DFT results

free-standing monolayer h-BN with a four-atom hole (one N and its three neighbours) whose 6 rim atoms each carry one H, plus one adsorbed Au atom, at its landing site
functional: r2SCAN+rVV10
Bader charge of Au: -0.13 e
local magnetic moment on the Au atom from Hirshfeld partitioning: 0.75 μB
total spin magnetic moment: 1 μB
closest Au–H distance: 2.27 Å
closest Au–N distance: 2.42 Å
closest Au–B distance: 2.62 Å

one Au atom on free-standing graphene with a six-atom hole (one ring) whose 6 rim atoms are replaced by O, where it lands
functional: r2SCAN+rVV10
Bader charge of Au: -0.13 e
local magnetic moment on the Au atom from Hirshfeld partitioning: 0.54 μB
total spin magnetic moment: 1 μB
closest Au–C distance: 2.19 Å

one Au adatom on free-standing monolayer 1H-MoS$_2$ with two S vacancies, one per face at the closest possible separation, under 2% biaxial tensile strain, at its landing site
functional: r2SCAN+rVV10
Bader charge of Au: -0.22 e
local magnetic moment on the Au atom from Hirshfeld partitioning: 0.03 μB
total spin magnetic moment: 1 μB
closest Au–Mo distance: 2.71 Å